DFT results

Hf at the Σ5 (210)[001] symmetric tilt grain boundary in bcc Mo, one solute atom per 0.89 nm² by RPBE (remark: only its sign in r2SCAN was checked against measurements) => Rice-Wang change in the work of separation per solute atom (negative if embrittling) (solute at its most stable site on either fracture surface) -0.24 eV
platinum dialuminide (space group No. 225), argon interstitial (Ar_i), Ar replaces Pt and the displaced Pt goes off-lattice (lowest-energy site), 8 Al/1 Pt neighbours, vs. Ar gas by DFT (r2SCAN) (remark: not checked against measurements; the lowest interstitial has a host atom off its site, which may take a high barrier to reach; in the undisturbed crystal it would dissolve less, bind to vacancies much more strongly and perhaps move faster) => solution energy (without zero-point energy) 4.70 eV, solution energy (with zero-point energy) 4.73 eV
aqueous OH⁻ etching of the Si–O bond of Si(OH)3-OC(O)CH3 (cluster model of deposited SiO2), 3 additional explicit water molecules, 1 M etchant, associative mechanism by ωB97M-V/C-PCM//B3LYP-D4 (remark: this method missed its lab check; the change with temperature is unreliable) => log10 of the Eyring rate per bond in s⁻¹ (80 °C, 1 mol/L of etchant) 5.1
adsorbed Si2H6 reacting with adsorbed Cl to give adsorbed SiH3SiH2 plus adsorbed HCl on the Si-terminated (110) surface of Mo3Si precovered with 8.9 Cl per nm², lateral cell area: 1.35 nm² by RPBE//rev-vdW-DF2 (remark: an adsorbed state may be short-lived; the layer rearranges into a higher form than its reference, and a lower one may exist; the barrier may be too high, as the path starts above the reactants' lowest state; the surface itself rearranges) => activation barrier from the separately adsorbed reactants 2.63 eV
m-hafnium dioxide, vanadium dopant on a hafnium site, defect charge -2, electron spin 3/2, point symmetry ~C1 by DD-PBE0 on HSE06 geometries => net spin on all the Hf atoms 0.06 electrons, net spin on all the O atoms 0.26 electrons, net spin on all the V atoms 2.69 electrons
interstitial H close to the interfaces between SiO2 and both polar basal faces of 4H-SiC (model 3), 3.1 Å into a-SiO2 from interface 1 (Si-face 4H-SiC(0001)/SiO2), coordinated by 1 O in charge state +1, by 1 Si in charge state -1 by hybrid DFT (HSE06) (remark: one site in one model) => net spin moment (charge state -1) 0.00 μB, length of the H atom's shortest bond, to Si (charge state -1) 1.450 Å, intrinsic atomic orbital (IAO) charge of the H atom (charge state -1) -0.18 e
unmodified α-Al2O3(0001) surface, reaction AlCl3* + PEt3(g) → AlCl3(PEt3)* at a top Al atom (originally bonded to 3 O), A = 1.37 nm² per surface cell by ωB97M-V//r2SCAN+rVV10 (remark: not checked against measurements; a state may be metastable) => reaction energy of the ligand's uptake 0.93 eV
YPt2Si2 (space group I4/mmm) by TASK (remark: not checked against measurements; the lattice has imaginary phonons at 295 K in one or more functionals) => ballistic conductance per area (across the (001) plane) 0.729 ×10¹⁵ S/m², ballistic conductance per area (across the (100) plane) 0.616 ×10¹⁵ S/m², ballistic conductance per area (across the (110) plane) 0.596 ×10¹⁵ S/m², ballistic conductance per area (across the (101) plane) 0.649 ×10¹⁵ S/m², ballistic conductance per area (across the (111) plane) 0.618 ×10¹⁵ S/m², ballistic conductance per area (mean over all planes) 0.666 ×10¹⁵ S/m²
the reaction SiCl4* → SiCl3* + Cl* on Si-terminated CoSi2(111) precovered with 16.1 Si per nm², 1.12 nm² cell by rev-vdW-DF2 (remark: this method missed its lab check on clean surfaces' barriers) => activation barrier from the adsorbed reactant 0.74 eV, energy of the transition state relative to the gas-phase reactant 0.37 eV
SiH3OCH(CH3)2 on the Si/Ti-terminated (0001) surface of Ti5Si3 by r2SCAN+rVV10//rev-vdW-DF2 (remark: the same calculation in rev-vdW-DF2 missed its lab check on binding energies; run without spin, with rev-vdW-DF2's change with spin added; the program warned about an electronic state) => harmonic free energy of adsorption at 10 Pa (200 °C) -1.72 eV, harmonic free energy of adsorption at 10 Pa (300 °C) -1.42 eV, harmonic free energy of adsorption at 10 Pa (400 °C) -1.12 eV
reaction Cu(dmap)2* → Cu(CH3N(CH3)CH2CH(CH2)O)(dmap)* + H* on Al-terminated θ-CuAl2(001), dmap: 1-dimethylamino-2-propoxide by harmonic transition-state theory on optB88-vdW//rev-vdW-DF2 (remark: the same calculation in rev-vdW-DF2 missed its lab check on barriers; a bond is so stretched that an adsorbate may be little more than its pieces) => log10 of the forward rate constant in s⁻¹ (200 °C) -4.5, log10 of the forward rate constant in s⁻¹ (300 °C) -1.4, log10 of the forward rate constant in s⁻¹ (400 °C) 0.8
an adatom of Sb on free-standing monolayer 2H-MoS2 by dielectric-dependent range-separated hybrid r2SCAN (remark: a charge is only barely stable; such values missed their lab check) => transition level above valence band (0/-1) 2.61 eV, transition level below conduction band (0/-1) 0.14 eV, transition level relative to the vacuum level (0/-1) -4.05 eV
rhombohedral perovskite lanthanum aluminum oxide, sulfur dopant on an oxygen site neighboring an oxygen-site vacancy (S_O–V_O), lowest-energy state along the hop path by DFT-PBEsol (remark: rough, as the host's stress is far from linear; a rival form or path lies close; not checked against measurements) => relaxation volume (charge +2, Fermi level at the valence band top) 16.1 Å³, relaxation volume (charge +2, Fermi level at the conduction band bottom) 13.8 Å³
α-PbO2-type TiO2 with 1 La for Ti and 1 V for Ti in 16 formula units, lowest arrangement found, stress-free, space group P1 by r2SCAN+rVV10 (remark: not checked against measurements; the α-PbO2-type cell is partly reconstructed; the α-PbO2-type cell's phonons weren't tested) => mean bond length of Ti 1.937 Å, effective coordination number of Ti 5.3, mean bond length of V 1.799 Å, effective coordination number of V 4.5, mean bond length of La 2.336 Å, effective coordination number of La 6.2
HfO2/SiO2 bilayer on (110) silicon, Si atom (bonded to 3 O at 1.63 to 1.71 Å; 1.5 Å from the defect's centre; 1.1 Å into the amorphous SiO2 from the SiO2/HfO2 interface nearest the channel's upper face) at an O vacancy (charge 0; 0.6 Å into the amorphous SiO2 from the SiO2/HfO2 interface nearest the channel's upper face) in a stack by HSE06 ΔSCF (remark: atoms' shifts narrowly missed their lab check; one small model of the interface; the frozen core made Si's shifts 12% too large in test molecules; includes this model's interface dipole) => core-level Si 2p binding-energy shift (relative to the mean line inside the Si without the defect) 1.99 eV
boron nitride (space group No. 216), migration of the bromine interstitial, path: the lowest for long-range travel, charge +1 by DFT-PBEsol (remark: not checked against measurements) => migration barrier 5.27 eV, migration volume (positive if pressure raises the barrier) 0.5 Å³, slope of the migration barrier with tensile biaxial strain in the (001) plane (minimum over orientations) -163 meV/%, slope of the migration barrier with tensile biaxial strain in the (001) plane (maximum over orientations) 55 meV/%, slope of the migration barrier with tensile strain under uniaxial stress along [110] (minimum over orientations) -159 meV/%, slope of the migration barrier with tensile strain under uniaxial stress along [110] (maximum over orientations) 192 meV/%